As measured, CdTe (F-43m) has a formation enthalpy of -99.6 kJ/mol (298 K). PBE+D4 predicts that cinnabar-type cadmium telluride has a formation energy of -0.32 eV atom⁻¹.

AM05 predicts that zirconium tantalum niobium nitride (Zr2TaNb2N5) (R3m) (remark: doubtful: it includes the strain energy of another functional's geometry) has a formation energy of -1.39 eV atom⁻¹.

MACE-MPA-0 (machine-learned potential) predicts that PbSrHfNbO6 (F-43m) has a formation energy of -2.79 eV atom⁻¹.

MACE-MPA-0 (machine-learned potential) gives Na4SiCO6 (C2) a formation energy of -2.02 eV atom⁻¹.

DFT (PBE) predicts that lead niobium oxide (PbNbO3) (Pm-3m) has a formation energy of -1.98 eV atom⁻¹.

PET-OMat-S (machine-learned potential) predicts that titanium platinum sulfide (TiPtS4) (P2/m) (remark: doubtful: it includes the strain energy of another functional's geometry) has a formation energy of -0.74 eV atom⁻¹.

MACE-MPA-0 (machine-learned potential) gives CdHgSeTe (I-4m2) a formation energy of -0.37 eV atom⁻¹.

PW91 gives NiAuSn8 (C222) a formation energy of -0.04 eV atom⁻¹.

MACE-MPA-0 (machine-learned potential) gives scandium lead tin oxide (Sc2PbSnO6) (P4/mmm) a formation energy of -1.42 eV atom⁻¹.

DFT (LDA) gives Al3BSb2As2 (Pmm2) a formation energy of -0.04 eV atom⁻¹.

revPBE predicts that zirconium niobium titanium oxide (ZrNbTi2O8) (C222) (remark: doubtful: it includes the strain energy of another functional's geometry) has a formation energy of -2.91 eV atom⁻¹.

DFT (PBEsol) gives strontium zirconium hafnium oxide (Sr2ZrHfO6) (I4/m) a formation energy of -3.44 eV atom⁻¹.

DFT (PBEsol) predicts that TaNb2TiC3 (R3m) (remark: doubtful: it includes the strain energy of another functional's geometry) has a formation energy of -0.67 eV atom⁻¹.

MACE-MPA-0 (machine-learned potential) predicts that In2AlSb3 (P3m1) has a formation energy of -0.12 eV atom⁻¹.

SevenNet-l3i5 (machine-learned potential) predicts that ordered Ga0.5Al0.5N (Cm) (Cm site ordering, fraction of unlike pairs = 50%) has a formation energy of -0.98 eV atom⁻¹.

DFT (LDA) gives In8Te3Se2S3 (P4mm) (remark: doubtful: it includes the strain energy of another functional's geometry) a formation energy of -0.22 eV atom⁻¹.

DFT (PBEsol) predicts that Ge2Sn2S3Se (Pm) has a formation energy of -0.36 eV atom⁻¹.

In the lab, K2SiO3 (phase not stated) shows a formation enthalpy of -365.9 kcal/mol, or -2.644 eV/atom (298 K). DFT (PBE) predicts that K2SiO3 (Cmc21) (remark: doubtful: it includes the strain energy of another functional's geometry) has a formation energy of -2.31 eV atom⁻¹.

WC predicts that indium aluminum nitride (In5AlN6) (P31m) has a formation energy of -0.37 eV atom⁻¹.

DFT (PBEsol) predicts that TbNi2B2C (I4/mmm) has a formation energy of -0.56 eV atom⁻¹.

Measurements on Ta2N (phase not stated) find a formation enthalpy of -65 kcal/mol (298 K). SevenNet-l3i5 (machine-learned potential) gives ditantalum nitride (I4_1/amd) a formation energy of -0.85 eV atom⁻¹.

SevenNet-l3i5 (machine-learned potential) gives Fe2CoNi (Pmma) a formation energy of -0.09 eV atom⁻¹.

DFT (PBE) gives zirconium tungsten silicide (ZrWSi4) (F222) (remark: doubtful: it includes the strain energy of another functional's geometry) a formation energy of -0.37 eV atom⁻¹.

DFT (PBE) predicts that GeScSbS4 (I-4m2) has a formation energy of -0.74 eV atom⁻¹.